Computed values

At the PBE level, Ba₂GeS₄ in Ama2 shows a net magnetic moment μ of 0.0 Bohr magnetons per atom.

At the HSE06 level, α-calcium pentafluoroaluminate shows a net magnetic moment μ of 0.0 Bohr magnetons per atom.

At the PBE level, MnAlF₅ in Cmcm shows a net magnetic moment μ of 0.0 Bohr magnetons per atom.

At the r2SCAN level, Ba₂YAuO₄ in P4/mmm shows a net magnetic moment μ of 0.0 Bohr magnetons per atom.

At the r2SCAN+rVV10 level, K₂Ag₂SiS₄ in Fddd shows a net magnetic moment μ of 0.0 Bohr magnetons per atom.

According to r2SCAN+rVV10, zirconium monobromide in P3m1 has a net magnetic moment μ of 0.0 Bohr magnetons per atom.

At the PBE level, Cs₃K₂NaTe₃ in Amm2 shows a net magnetic moment μ of 0.0 Bohr magnetons per atom.

According to PBE, BiCrS₃ in Cmcm has a net magnetic moment μ of 0.0 Bohr magnetons per atom.

At the r2SCAN level, LaZn₂ in Imma shows a net magnetic moment μ of 0.0 Bohr magnetons per atom.

According to HSEsol, AgCd₂InS₄ in Cm has a net magnetic moment μ of 0.0 Bohr magnetons per atom.

According to r2SCAN, Ti₃SbH₂ in P4₂/mmc has a net magnetic moment μ of 0.0 Bohr magnetons per atom.

According to r2SCAN, LiClO₄·H₂O in P1 has a net magnetic moment μ of 0.0 Bohr magnetons per atom.

According to r2SCAN, Sc₄NiSb₄ in P1̄ has a net magnetic moment μ of 0.0 Bohr magnetons per atom.

According to HSE06, La₂Lu₄O₉ in C2/m has a net magnetic moment μ of 0.0 Bohr magnetons per atom.

At the HSE06 level, orthorhombic silver tantalate shows a net magnetic moment μ of 0.0 Bohr magnetons per atom.

At the r2SCAN+rVV10 level, CsKSnI₆ in P3 shows a net magnetic moment μ of 0.0 Bohr magnetons per atom.

At the r2SCAN level, CeVB₄ in Cmmm shows a net magnetic moment μ of 0.0 Bohr magnetons per atom.

According to r2SCAN, BaPb₃ in P6₃/mmc has a net magnetic moment μ of 0.0 Bohr magnetons per atom.

At the r2SCAN level, strontium tungstate in P6₂22 shows a net magnetic moment μ of 0.0 Bohr magnetons per atom.

At the r2SCAN level, Mn2TiSn in Fm-3m shows a net magnetic moment μ of 1.3 Bohr magnetons per atom.

According to r2SCAN+rVV10, CsLa₃O₅ in R3m has a net magnetic moment μ of 0.0 Bohr magnetons per atom.

At the r2SCAN+U level, TaVO₄ in I4₁md shows a net magnetic moment μ of 0.3 Bohr magnetons per atom.

According to r2SCAN+rVV10, CsCrCl₂F in I4/mcm has a net magnetic moment μ of 0.0 Bohr magnetons per atom.

At the r2SCAN+U level, LiMgFeF6 in P-421m shows a net magnetic moment μ of 0.0 Bohr magnetons per atom.

According to PBE, CeB₃ in P4/mbm has a net magnetic moment μ of 0.0 Bohr magnetons per atom.

At the r2SCAN+rVV10 level, (H3O)Cl·H2O in Cm shows a net magnetic moment μ of 0.0 Bohr magnetons per atom.

According to r2SCAN+rVV10, Tl₂AgCuTe₂ in P2₁/m has a net magnetic moment μ of 0.0 Bohr magnetons per atom.

At the PBE level, K₂B₃O₄F(BF₄)₂ in P1 shows a net magnetic moment μ of 0.0 Bohr magnetons per atom.

At the PBE level, Sr₂Cu₃O₄Cl₂ in I4/mmm shows a net magnetic moment μ of 0.0 Bohr magnetons per atom.

According to r2SCAN, Li₂MnIn in Fm3̄m has a net magnetic moment μ of 1.0 Bohr magnetons per atom.

According to r2SCAN, TlCuMnS₂ in I4̄m2 has a net magnetic moment μ of 0.0 Bohr magnetons per atom.

According to r2SCAN+D4, BiBrF8 in P2/c has a net magnetic moment μ of 0.0 Bohr magnetons per atom.